DFT results

Zr2TeSe3 (Cm) by MACE-MPA-0 (machine-learned potential) => shear sound speed (polycrystalline) 2.056 km/s, Debye characteristic temperature from elastic data 241.3 K
trigonal Mo2W4Ta3 (P-3m1, No. 164), (10-10) surface plane, 7.8 Å thick film by PBEsol => surface energy σ 3.53 J/m^2
A15 InNb3 by rev-vdW-DF2 => density of electronic states g(E) within roughly 0.4 eV on either side of the Fermi level 1.355 states/eV per atom
tetragonal Al2Au2Y (I4/mmm, No. 139), neutral O_{i}, supercell size: 25 atoms, reference: pure elements by r2SCAN => energy of formation -2.65 eV
hexagonal InHf5 (P-62m, No. 189), (10-10) surface plane, 18.8 Å thick film by HSE12 => density of electronic states g(E) within roughly 0.2 eV on either side of the Fermi level 0.473 states/eV per atom
MgCd2Zn2O5 (Cm) by r2SCAN => a 5.859 angstrom, unit-cell parameter b 16.80 angstrom, unit cell dimension c 3.335 angstrom
monoclinic Ga2InAsSb2 (Pm, No. 6), Ge_{As} (next to 4 Ga), 1 in every 4 substituted by r2SCAN => a 7.483 angstrom, unit-cell parameter b 4.312 angstrom, unit cell dimension c 10.66 angstrom, avg. dopant–NN distance (4 neighbors) 2.478 angstrom, lattice volume change on a per-atom basis -0.267 %
alpha-V2O5, H_{O} (1-fold site), 1 in every 20 substituted by PBEsol => a 3.560 angstrom, unit-cell parameter b 11.51 angstrom, unit cell dimension c 4.259 angstrom, mean separation between the doped site and its nearest neighbour (NN) 1.619 angstrom, lattice volume change on a per-atom basis -1.913 %